Simulation summary

## PrNiPbH2 [P63/mmc, No. 194]
r2SCAN meta-GGA results
G-modulus: 49 GPa
Young's modulus E: 124 GPa

## FeCoP2 [P21/c]
r2SCAN meta-GGA results
G-modulus: 142 GPa
Young's modulus E: 348 GPa

## PbSn2O6 [P321, No. 150]
r2SCAN meta-GGA results
G-modulus: 73 GPa
Young's modulus E: 192 GPa

## Na2Si3B12 [P42/mmc]
r2SCAN+rVV10 results
G-modulus: 139 GPa
Young's modulus E: 320 GPa